Calculated properties

According to DFT-LDA, C12H10Br2CdN2O4 [P-1] (on the lattice of C12H10Cl2CdN2O4) has a directional harmonic mean hole mass ⟨1/mh*⟩⁻¹ of 1.125 mₑ.

At the AK13 level, high-temperature hexagonal barium aluminum oxide (remark: doubtful) shows a directional harmonic mean hole mass ⟨1/mh*⟩⁻¹ of 3.631 mₑ.